First-principles data

When H2S on the 2×1 Si(100) surface, each dimer half NH2- and half H-terminated, with the NH2 ends all on one side of the row (coverage 0.85 per nm², intact) is calculated with HSE06-D3//r2SCAN+rVV10 (remark: not checked against measurements), the adsorption energy (negative if bound) is -0.39 eV.
We ran RPBE-D3//r2SCAN+rVV10 on tricarbonyl(1,3-cyclohexadiene)ruthenium adsorbed on α-cristobalite SiO2(101) with 2.4 OSiMe3 and 2.4 OH per nm² (coverage 0.61 per nm², intact) (remark: not checked against measurements; distant slab atoms move, so it may depend on the cell's size; one of several forms of this termination) and found that its adsorption energy (negative if bound) is -0.57 eV.
When Hdmap adsorbed on Ni-terminated δ-Ni2Si(100) (axes b < a < c) (Hdmap: 1-dimethylamino-2-propanol) is calculated with r2SCAN+rVV10//rev-vdW-DF2 (remark: the same calculation in rev-vdW-DF2 missed its lab check), the adsorption energy (negative if bound) is -2.11 eV and the formation energy (against CH4(g), H2O(g), NH3(g) and H2(g)) is 2.97 eV.
We ran RPBE-D3//r2SCAN+rVV10 on atomic O adsorbed on amorphous Si3N4 with 4.3 NH2 and 4.3 NH per nm² (coverage 0.86 per nm²) (remark: not checked against measurements; one small patch, and a learned potential made the glass; the surface is metastable, as it has a lower form; a bond of the surface opens) and found that its adsorption energy (negative if bound) is -3.38 eV and its adsorption energy (against half a free O2 molecule) is -0.48 eV.
When CF2 on a suspended single layer of WSe2 (coverage 0.66 per nm², intact) is calculated with RPBE-D3//r2SCAN+rVV10 (remark: not checked against measurements), the adsorption energy (negative if bound) is -0.15 eV.
When N2O on clean monoclinic HfO2(-111) (coverage 0.76 per nm², intact) is calculated with ωB97M-V//r2SCAN+rVV10, the adsorption energy (negative if bound) is -0.64 eV.
When MoCl4 adsorbed on Mo(110) precovered with 10.7 Si per nm² (1.12 nm² cell) is calculated with RPBE//rev-vdW-DF2 (remark: the same calculation in rev-vdW-DF2 missed its lab check on clean surfaces), the adsorption energy (negative if bound) is -0.78 eV.
We ran RPBE//rev-vdW-DF2 on adsorbed cyclo[C(CH2CH3)(SiH3)CHCHCHCH] on the Si-terminated NiSi2(111) surface (remark: the same calculation in rev-vdW-DF2 missed its lab check) and found that its adsorption energy (negative if bound) is 0.43 eV and its formation energy (against CH4(g), SiH4(g) and H2(g)) is 8.75 eV.
We ran HSE06-D3//r2SCAN+rVV10 on GeMe4 adsorbed on hydroxylated α-Al2O3(0001), with 15.3 bridging OH per nm² (coverage 0.73 per nm², intact) (remark: not checked against measurements) and found that its adsorption energy (negative if bound) is -0.55 eV.
When RuO4 adsorbed on CO-precovered Ru(0001) with 7.9 CO per nm² (1.02 nm² cell) is calculated with RPBE//rev-vdW-DF2 (remark: the same calculation in rev-vdW-DF2 missed its lab check on clean surfaces; a bond is so stretched that an adsorbate may be little more than its pieces; an adsorbed state may be short-lived; it may split as it lands; a ligand has nearly left the adsorbed molecule), the adsorption energy (negative if bound) is -0.34 eV and the change in adsorption energy from the clean surface (positive if weaker) is 2.51 eV.
When PH3* on bixbyite Y2O3(111) fluorinated with 3.1 bridging F per nm² (coverage 0.52 per nm², intact) is calculated with r2SCAN+rVV10 (remark: not checked against measurements), the adsorption energy (negative if bound) is -0.58 eV.
We ran RPBE//rev-vdW-DF2 on CH4 adsorbed on Ir(111) precovered with 7.8 CH per nm² (1.03 nm² cell) (remark: the same calculation in rev-vdW-DF2 missed its lab check on clean surfaces) and found that its adsorption energy (negative if bound) is 0.06 eV and its change in adsorption energy from the clean surface (positive if weaker) is -0.03 eV.
When CH2CO on the (111) surface of rhodium is calculated with RPBE//rev-vdW-DF2 (remark: the same calculation in rev-vdW-DF2 missed its lab check), the adsorption energy (negative if bound) is -0.81 eV and the formation energy (against CH4(g), H2O(g) and H2(g)) is 3.14 eV.
When H2O adsorbed on Cu(100), with half a layer of Cl in fourfold hollows (c(2×2)) (coverage 0.99 per nm², intact) is calculated with r2SCAN+rVV10 (remark: not checked against measurements), the adsorption energy (negative if bound) is -0.17 eV.
When clean NiSi(010) with adsorbed SiF4, face indexed in Pnma with b the shortest axis (coverage 0.89 per nm², intact) is calculated with vdW-DF2 (remark: not checked against measurements; the thin slab distorts; the surface is metastable, as it has a lower form; at best metastable, as a reacted form is lower in r2SCAN+rVV10), the adsorption energy (negative if bound) is -0.21 eV.
We ran r2SCAN+rVV10//rev-vdW-DF2 on Al(acac)(CH3)2 adsorbed on Al/Rh-terminated RhAl(110) (acac: acetylacetonate) (remark: the same calculation in rev-vdW-DF2 missed its lab check) and found that its adsorption energy (negative if bound) is -1.85 eV and its formation energy (against Al(s), CH4(g), H2O(g) and H2(g)) is 3.52 eV.
When AlI(ads) on (Al,Ni)-terminated NiAl(110) with Cl preadsorbed at 7.5 nm⁻² (0.94 nm² cell) is calculated with rev-vdW-DF2 (remark: this method missed its lab check on clean surfaces), the adsorption energy (negative if bound) is -3.00 eV and the change in adsorption energy from the clean surface (positive if weaker) is -0.58 eV.
When HfCl4 on clean β-Mo2N(001) (coverage 0.69 per nm², intact) is calculated with rev-vdW-DF2 (remark: the same calculation in r2SCAN+rVV10 missed its lab check; the surface is metastable, as it has a lower form), the adsorption energy (negative if bound) is -3.59 eV.
When Si2Cl6 adsorbed on bare Ge(100), with buckled dimers (p(2×2)) (coverage 0.78 per nm², intact) is calculated with ωB97M-V//r2SCAN+rVV10 (remark: the same calculation in r2SCAN+rVV10 missed its lab check; at best metastable, as a reacted form is lower in r2SCAN+rVV10), the adsorption energy (negative if bound) is -0.92 eV.
When atomic F adsorbed on GaN(10-10), with one OH on each top Ga and one H on each top N (coverage 1.01 per nm²) is calculated with ωB97M-V//r2SCAN+rVV10 (remark: not checked against measurements; a bond of the surface opens), the adsorption energy (negative if bound) is -1.60 eV and the adsorption energy (against half a free F2 molecule) is -0.78 eV.
We ran HSE06-D3//r2SCAN+rVV10 on SiH(NMe2)3 adsorbed on bare Si0.5Ge0.5(100), with buckled dimers (p(2×2)) (coverage 0.82 per nm², intact) (remark: the same calculation in r2SCAN+rVV10 missed its lab check; one random arrangement of the alloy) and found that its adsorption energy (negative if bound) is -1.94 eV.
We ran optB88-vdW//rev-vdW-DF2 on CH3NC(CH3)NCH2/θ-CuAl2(001) (Al-terminated) (remark: the same calculation in rev-vdW-DF2 missed its lab check) and found that its adsorption energy (negative if bound) is -3.56 eV and its formation energy (against CH4(g), NH3(g) and H2(g)) is 2.47 eV.
We ran rev-vdW-DF2//r2SCAN+rVV10 on MgCp2 adsorbed on fluorinated β-Ga2O3(010), with 2.9 terminal F and 8.7 bridging F per nm² (coverage 0.73 per nm², intact) (remark: not checked against measurements; partly dissociated, with a bond stretched by over 18%; the surface is metastable, as it has a lower form; a bond of the surface opens) and found that its adsorption energy (negative if bound) is -3.03 eV.
When AlMe3 adsorbed on fluorinated anatase TiO2(001), with 4.7 terminal F per nm² (coverage 0.78 per nm², intact) is calculated with r2SCAN+rVV10 (remark: not checked against measurements; the real surface's reconstruction is left out; counts from the monomer, though the vapour can be largely dimers; at best metastable, as a reacted form is lower in r2SCAN+rVV10), the adsorption energy (negative if bound) is -1.48 eV.
When Al(CH3CH(CH2)CH3)Cl2 adsorbed on Al/Co-terminated CoAl(110) is calculated with rev-vdW-DF2 (remark: this method missed its lab check; some starts fell apart, so it may be short-lived), the adsorption energy (negative if bound) is -2.01 eV and the formation energy (against Al(s), CH4(g), HCl(g) and H2(g)) is -1.63 eV.
When AlMe2Cl adsorbed on bare tetragonal SrTiO3(001), TiO2-ended (coverage 0.83 per nm², intact) is calculated with HSE06-D3//r2SCAN+rVV10 (remark: not checked against measurements; partly dissociated, with a bond stretched by over 18%; the real surface's reconstruction is left out; counts from the monomer, though the vapour can be largely dimers; at best metastable, as a reacted form is lower in r2SCAN+rVV10), the adsorption energy (negative if bound) is -3.14 eV.
When HCl on MnP-type RhSi(011), Si-terminated, in the b < a < c axis setting is calculated with optB88-vdW//rev-vdW-DF2 (remark: the same calculation in rev-vdW-DF2 missed its lab check), the adsorption energy (negative if bound) is -0.37 eV.
We ran r2SCAN+rVV10 on RuO4 adsorbed on bare bixbyite In2O3(111) (coverage 0.56 per nm², intact) (remark: not checked against measurements; the gap nearly closes, so it's sensitive to the cell and method) and found that its adsorption energy (negative if bound) is -1.19 eV.
We ran HSE06-D3//r2SCAN+rVV10 on BuOH adsorbed on amorphous Si2N2O with 1.7 NH2, 3.4 OH and 3.4 NH per nm² (coverage 0.85 per nm², intact) (remark: not checked against measurements; one small patch, and a learned potential made the glass; the surface is metastable, as it has a lower form) and found that its adsorption energy (negative if bound) is -1.11 eV.
We ran RPA@PBEsol//r2SCAN+rVV10 on HfCl4 adsorbed on bare cubic TaN(100), distorted (coverage 0.65 per nm², intact) (remark: not checked against measurements; the thin slab distorts; the surface is metastable, as it has a lower form) and found that its adsorption energy (negative if bound) is -3.85 eV.
We ran RPA@PBEsol//r2SCAN+rVV10 on HF adsorbed on the clean Al(111) surface (coverage 0.91 per nm², intact) (remark: not checked against measurements) and found that its adsorption energy (negative if bound) is -0.04 eV.
We ran rev-vdW-DF2 on BH3 adsorbed on the clean Si-Co-Si-terminated CoSi2(111) surface (coverage 0.91 per nm², intact) (remark: not checked against measurements; counts from the monomer, though the vapour can be largely dimers) and found that its adsorption energy (negative if bound) is -1.49 eV.